Within LDA, rhombohedral cesium hexafluoroosmate(V) (R-3m) is found to have a ΔEf of -2.37 eV atom⁻¹. MgCd2S3 (P-3m1) (+1.5% biaxial strain in the (0001) plane) was studied in GGA-PBEsol, where its static εr equals 26.8. CsGeSbI6 (P312) (at 3 GPa) was studied in r²SCAN, where its lowest optical phonon frequency at Γ (imaginary shown as negative) equals -27.28 cm^-1. tetragonal BaYPt2 (P4/mmm) was studied in GGA-PBEsol (remark: without LO-TO splitting), where its highest optical phonon frequency at Γ equals 178 cm^-1.